Computed values

crystal, space group, case, theory, T_C from J_ij fitted to HSE06 energies of spin configurations [K]
cubic V₄BeSe₈, F4̄3m, transition: Curie, "HSE06 fit to orders, Monte Carlo", 230